- (010)-oriented orthorhombic Co3 Cu3 Ni1 surface [Imm2], 3.5 Å film: PBEsol near-Fermi-level density of states (DOS, window half-width ≈ 0.2 eV) 0.958 states/eV per atom, near-E$_{F}$ spin polarization -65.56 %, max. atomic spin moment m$_{s}$ 1.847 μB
- (101)-oriented tetragonal In1 Sc3 Zn2 surface [P4/mmm], 9.5 Å film: PBEsol near-Fermi-level density of states (DOS, window half-width ≈ 0.2 eV) 1.071 states/eV per atom
- tetragonal Ni1 Pd2 [I4/mmm]: HSE06 near-Fermi-level density of states (DOS, window half-width ≈ 0.2 eV) 0.307 states/eV per atom, near-E$_{F}$ spin polarization -36.99 %, max. atomic spin moment m$_{s}$ 1.338 μB
- Mg2ScZn [I4/mmm], (100) surface, 6.8 Å film: PBEsol near-Fermi-level density of states (DOS, window half-width ≈ 0.2 eV) 0.902 states/eV per atom
- CrCo3, (0001) film, about 8 Å thick, with Fe for the outermost Co: LDA (remark: doubtful) near-Fermi-level density of states (DOS, window half-width ≈ 0.2 eV) 1.097 states/eV per atom, near-E$_{F}$ spin polarization -18.05 %, max. atomic spin moment m$_{s}$ 1.735 μB
- tetragonal Ag1 Al1 La1 Y1 [P4mm]: rev-vdW-DF2 near-Fermi-level density of states (DOS, window half-width ≈ 0.2 eV) 0.719 states/eV per atom, average Fermi velocity 3.126 10⁵ m/s
- (010)-oriented orthorhombic Ag1 La6 Mg5 surface [Cmmm], 16.5 Å film: PBEsol near-Fermi-level density of states (DOS, window half-width ≈ 0.2 eV) 1.208 states/eV per atom
- (100)-oriented tetragonal Ca1 Ga4 Ti2 surface [I4/mmm], 10.2 Å film: LDA near-Fermi-level density of states (DOS, window half-width ≈ 0.2 eV) 0.804 states/eV per atom
- (110)-oriented tetragonal Rh1 Zn4 Zr5 surface [P4/mmm], 9.4 Å film: PBEsol near-Fermi-level density of states (DOS, window half-width ≈ 0.2 eV) 0.965 states/eV per atom
- (101)-oriented tetragonal Cr2 La1 P2 surface [I4/mmm], 10.7 Å film: HSE06 near-Fermi-level density of states (DOS, window half-width ≈ 0.2 eV) 0.308 states/eV per atom, near-E$_{F}$ spin polarization -26.77 %, max. atomic spin moment m$_{s}$ 3.421 μB
- tetragonal Al8 Ti1 [I4/mmm]: PBEsol near-Fermi-level density of states (DOS, window half-width ≈ 0.2 eV) 0.561 states/eV per atom, VRH shear modulus G 20.32 GPa, polycrystalline Young's modulus (Hill) 56.80 GPa, C$_{11}$ 111.1 GPa, C$_{12}$ 91.38 GPa, C$_{13}$ 70.85 GPa
- hexagonal Si2 Th1 [P6/mmm]: HISS near-Fermi-level density of states (DOS, window half-width ≈ 0.2 eV) 0.345 states/eV per atom, average Fermi velocity 8.498 10⁵ m/s
- (10$\bar{1}$0)-oriented hexagonal Ca3 Ga3 Ge2 Rh1 surface [P$\bar{6}$2m], 11.9 Å film: r2SCAN near-Fermi-level density of states (DOS, window half-width ≈ 0.2 eV) 0.553 states/eV per atom
- (100)-oriented monoclinic Ru2 Si1 surface [C2/m], 9.7 Å film: r2SCAN near-Fermi-level density of states (DOS, window half-width ≈ 0.2 eV) 0.793 states/eV per atom
- (10$\bar{1}$0)-oriented hexagonal Ca3 Ga3 Ge2 Mn1 surface [P$\bar{6}$2m], 18.1 Å film: PBEsol near-Fermi-level density of states (DOS, window half-width ≈ 0.2 eV) 0.474 states/eV per atom, near-E$_{F}$ spin polarization -27.43 %, max. atomic spin moment m$_{s}$ 3.330 μB
- (10$\bar{1}$0)-oriented trigonal Ag1 In2 Ni2 surface [P$\bar{3}$m1], 11.2 Å film: HSE06 near-Fermi-level density of states (DOS, window half-width ≈ 0.2 eV) 0.385 states/eV per atom